Calculated properties

- monoclinic NiPt3Ge4 (Pm, No. 6): r2SCAN electrons per atom (filled shells, Ni 3d) 8.9, band centre from the Fermi level (filled shells, Ni 3d) -2.36 eV, electrons per atom (filled shells, Pt 5d) 8.9, band centre from the Fermi level (filled shells, Pt 5d) -4.41 eV, electrons per atom (filled shells, Ge 4s) 1.5, band centre from the Fermi level (filled shells, Ge 4s) -9.40 eV
- cubic Fr2LiEuBr6 (Fm-3m, No. 225): r²SCAN+rVV10 mean Bader charge (Fr) 0.87 e, mean Bader charge (Li) 0.91 e, mean Bader charge (Eu) 1.85 e, mean Bader charge (Br) -0.75 e